Computed values

- LiYRh4B4 in No. 22: PBE volume 14 Å³/atom